First-principles data

- reaction Ru(cymene)(chd)* + O* → Ru(cyclo[C(CH(CH3)2)CHCHC(CH2)CHCH])(chd)* + OH* on Ru(0001), chd: 1,3-cyclohexadiene, cymene: p-cymene: rev-vdW-DF2 C-H bond length in the transition state (breaking bond) 1.42 Å, H···O distance in the TS geometry (bond making) 1.40 Å, magnitude of the imaginary vibrational wavenumber at the saddle point, slab kept rigid 1394 cm^-1, Q_ads^TS (Bader, net) -0.85 e, ZPE difference between transition state and initial state -0.15 eV